Calculated properties

rev-vdW-DF2 predicts that the reaction Ru(dmbd)(CO)* → Ru(dmbd)* + CO* on Ru(0001) (dmbd: 2,3-dimethylbutadiene) has a TS Ru···C distance (bond cleavage) of 2.79 Å, a transition-state imaginary-mode wavenumber with immobile slab atoms, sign dropped of 28 1/cm, a net atomic Bader charges summed over the adsorbate in the transition state of -0.11 e and a zero-point energy contribution to the forward activation barrier of 0.07 eV.